{"formula": "lanthanum lutetium oxide LaLuO3", "sg": "Pnma, orthorhombic", "xc": "r2SCAN meta-GGA", "shear modulus [GPa]": 75, "Young's modulus (Y) [GPa]": 193}
{"formula": "thallium silver tin telluride Tl2Ag2SnTe4", "sg": "P2/c, monoclinic", "xc": "r2SCAN+rVV10", "shear modulus [GPa]": 8.5, "Young's modulus (Y) [GPa]": 23.1}
{"formula": "BaSiO2Cl2", "sg": "P63/mmc, hexagonal", "xc": "r2SCAN+rVV10", "shear modulus [GPa]": 18, "Young's modulus (Y) [GPa]": 47}
{"formula": "intermetallic EuMgPd2", "sg": "P63/mmc, hexagonal", "xc": "DFT (PBE)", "shear modulus [GPa]": 26, "Young's modulus (Y) [GPa]": 69}
{"formula": "osmium boride Os2B", "sg": "P63/mmc, hexagonal", "case": "no spin", "xc": "r2SCAN meta-GGA", "shear modulus [GPa]": 212, "Young's modulus (Y) [GPa]": 538}
{"formula": "yttrium zinc germanide YZnGe", "sg": "P63/mmc, hexagonal", "xc": "r2SCAN meta-GGA", "shear modulus [GPa]": 62, "Young's modulus (Y) [GPa]": 149}
{"formula": "Li3Ni5Si2", "sg": "R-3m", "xc": "r2SCAN meta-GGA", "shear modulus [GPa]": 78, "Young's modulus (Y) [GPa]": 198}
{"formula": "Bi25O24Cl27", "sg": "P1, triclinic", "xc": "r2SCAN+rVV10", "shear modulus [GPa]": 20, "Young's modulus (Y) [GPa]": 51}